Simulation summary

| crystal | experimental value | functional | average DOS within approximately ±0.2 eV of the Fermi level [states/eV per atom] | average vF [10⁵ m/s] | degree of spin polarisation around EF [%] | maximum local spin moment [Bohr magnetons] |
|---|---|---|---|---|---|---|
| L10 NiFe | Fe0.5Ni0.5 (alloy, Fm-3m): ordered moment 2.54 μB (single crystal, for Fe, 300 K, disordered, neutron scattering) | r2SCAN | 0.594 | 5.227 | -55.56 | 2.896 |